crystal & symmetry & method & distance to the next valence band [eV] \\
\hline
Ge2B2O5 & P1, triclinic & r2SCAN & 0.17 \\
Ti2ON2 & P1, triclinic & r2SCAN & 0.07 \\
Sr4P2O & Cmce & r²SCAN+rVV10 & 0.00 \\
Lu2GeO5 & Pnma, orthorhombic & r2SCAN & 0.00 \\